Calculated properties

We ran r2SCAN on the Ca1 O10 S3(10-1) surface in P2_1/c, monoclinic (outermost layer half a layer of O, subsurface half a layer of O, O, S3O2, CaO4, 2 O, CaO4, S3O2, O and 2 O, from the bulk band edges) and found that its ionization potential is 8.7 eV.
When the (31-1) surface of Sr2Ru3O8 in C2/m (ending in O over O and Ru, from the bulk band edges) is calculated with r2SCAN, the ionization potential is 4.5 eV.
When the Cu1 Mg1 P2 Y1(10-12) surface in P3m1, trigonal (outermost layer P, subsurface Mg, from the bulk band edges) is calculated with HSE06, the ionization potential is 4.0 eV.
We ran r2SCAN on the Ba1 Cl1 N1 O3(100) surface in Pnma, orthorhombic (outermost layer Ba, subsurface O, from the bulk band edges) and found that its ionization potential is 7.7 eV.